Calculated properties

| formula | theory | remark | effective work function [eV] |
|---|---|---|---|
| interface between crystalline WN and a-HfO2 | r2SCAN meta-GGA | a learned potential made the glass; this method failed its lab check | 4.030 |